Calculated properties

According to LDA, Ge$_2$SbGaSe$_5$ (P3m1) (remark: doubtful: it includes the strain energy of another functional's geometry) has a ΔE$_f$ of -0.3 eV atom⁻¹.